Calculated properties

compound & system & method & remark & result \\
\hline
θ-aluminium oxide & Mg atom occupying an Al lattice site complexed with a F atom occupying an O lattice site, charge +1, spin 1/2, on the O site with 3 Al at a mean 1.83 Å and the Al site with 6 O at a mean 1.93 Å, about C1 symmetry, nucleus: O with 3 Al at 1.77 to 1.87 Å, 2.63 Å from the atom with the most spin & HSE06 & HSE06, which gave the structure, may spread the hole too far & principal ¹⁷O hyperfine value (smallest in size) -0.06 MHz; principal ¹⁷O hyperfine value (middle in size) 0.11 MHz; principal ¹⁷O hyperfine value (largest in size) -31.3 MHz; core-polarization part of the isotropic ¹⁷O hyperfine coupling 8.38 MHz \\
aluminum nitride & N vacancy complexed with a Be atom occupying an Al lattice site, net spin 0 μB at charge +2 and 1 μB at charge +1 & DD-r2SCAN & such values missed their lab check & relaxation energy (charge +2, from the geometry of charge +1) 1.34 eV; Huang Rhys factor (charge +2, from the geometry of charge +1) 35; effective phonon energy (charge +2, along the +2/+1 configuration coordinate) 34 meV; relaxation energy (charge +1, from the geometry of charge +2) 1.36 eV; Huang Rhys factor (charge +1, from the geometry of charge +2) 34; effective phonon energy (charge +1, along the +2/+1 configuration coordinate) 36 meV \\
gaseous Ge(dmae)2 & name: bis(2-dimethylaminoethoxo)germanium & binary-encounter-Bethe (BEB) theory on G0W0 levels//ωB97X-D3(BJ) & not checked against measurements & total electron-impact ionization cross section at 8 eV 0.144 Å²; total electron-impact ionization cross section at 10 eV 0.923 Å²; total electron-impact ionization cross section at 12 eV 2.54 Å²; total electron-impact ionization cross section at 15 eV 6.02 Å²; total electron-impact ionization cross section at 20 eV 13.8 Å²; total electron-impact ionization cross section at 30 eV 25.2 Å² \\
GaF3(01-12) at its fivefold site & reaction GaH* + 2 F* → Ga vacancy + GaHF2(g) at a top Ga atom (originally bonded to 5 F), 2.01 nm² cell & ωB97M-V//r2SCAN+rVV10 & not checked against measurements; a state may be metastable & desorption energy of the etch product 3.47 eV \\